DFT results

orthorhombic KCd2F5 (No. 71) was studied in SevenNet-0 (machine-learned potential), where its volume equals 15.6 Å³/atom.

tetragonal LaRu2Si2N(100) surface (No. 139) (10.2 Å thick film) was studied in DFT-r2SCAN, where its theoretical band gap equals 0.00 eV.

orthorhombic CaMgTi2O6 (No. 31) was studied in DFT (LDA) (remark: doubtful: it includes the strain energy of another functional's geometry), where its energy of formation equals -3.37 eV/atom.

tetragonal ordered Ba0.8Sr0.2Zn(101) surface (No. 123) (11.6 Å thick film) was studied in MS1, where its work function equals 2.75 eV.

hexagonal ScCuIn(10-10) surface (No. 189) (6.3 Å thick film) was studied in DFT (LDA), where its work function equals 3.58 eV.

Within PET-MAD-S 1.6 (machine-learned potential), the (101) surface of Sc5Cu4Al (P4/mmm) (12.6 Å film) is found to have a surface energy of 1.78 J/m2.

The (001) surface of Mg2Ni4C (I41/amd) (16.8 Å film) was studied in BEEF-vdW, where its work function equals 4.15 eV.

tetragonal Pd4Au3Al(100) surface (No. 139) (8.2 Å thick film) was studied in DFT-r2SCAN, where its surface energy equals 1.37 J/m2.

Within DFT-r2SCAN, Ca6MoO8 (Fm-3m) is found to have a density of states within about 0.4 eV of the Fermi level of 0.233 states/eV per atom, a spin polarisation near the Fermi level of 100 % and a largest spin moment on one atom of 1.244 μB.

Within DFT-HSE06, tetragonal La4AlInO (No. 107) is found to have a longitudinal speed of sound in a polycrystal of 4.000 km/s, a transverse speed of sound in a polycrystal of 2.212 km/s and an elastic Debye temperature of 236.7 K.

In substituting for Sn (In_Sn) (next to 6 Ag and 6 Sn) in trigonal Pd4Ag5Sn3 (No. 156) (1-in-12 replacement) was studied in DFT-PBEsol, where its density of states within about 0.4 eV of the Fermi level equals 0.372 states/eV per atom.

Within r2SCAN+SOC, Ga substituting for Al (Ga_Al) in orthorhombic Pt2PdAl (No. 69) (1-in-8 replacement) is found to have a density of states within about 0.4 eV of the Fermi level of 0.548 states/eV per atom.